We ran r²SCAN on a disordered solid solution of MgxMn1−xCuSb (x = 0.25) [F-43m, #216] and found that its mean nearest neighbour distances (Mg–Cu) is 2.66 Å and its mean nearest neighbour distances (Mn–Cu) is 2.64 Å.